Simulation summary

compound	symmetry	system	method	density of states within about 0.4 eV of the Fermi energy [states/eV per atom]
Sr$_{3}$Ga$_{2}$GeSi	C2, No. 5	Sb-on-Ge substitution, 1 out of 5	LDA	0.336